With HSE06, we obtain for B at an interstitial site (B_i) in monoclinic hafnium oxide (No. 14) (charge +2, spin 1/2, about C1 symmetry, nucleus: O with 1 B at 1.44 Å and 3 Hf at 2.20 to 2.31 Å, 1.44 Å from the atom with the most spin) (remark: this charge is never the stable one) a principal ¹⁷O hyperfine value (smallest in size) of -11.5 MHz, a principal ¹⁷O hyperfine value (middle in size) of -11.7 MHz, a principal ¹⁷O hyperfine value (largest in size) of -30.2 MHz and a core-polarization part of the isotropic ¹⁷O hyperfine coupling of 4.03 MHz. Calculations on C at an interstitial site (C_i) in alpha-quartz silica (No. 154) (charge -1, spin 1/2, about C1 symmetry, nucleus: O with 2 Si at 1.61 to 1.63 Å, 2.87 Å from the atom with the most spin, the higher in isotropic coupling's size of 2 such) with HSE06 yield a principal ¹⁷O hyperfine value (smallest in size) of -2.82 MHz, a principal ¹⁷O hyperfine value (middle in size) of -2.91 MHz, a principal ¹⁷O hyperfine value (largest in size) of -12.5 MHz and a core-polarization part of the isotropic ¹⁷O hyperfine coupling of 2.35 MHz.